Computed values

## Y<sub>10</sub>Si<sub>3</sub>Sb<sub>3</sub> in P-62m
r2SCAN results
electronic density of states N(E<sub>F</sub>) with SO coupling: 0.62 per eV per atom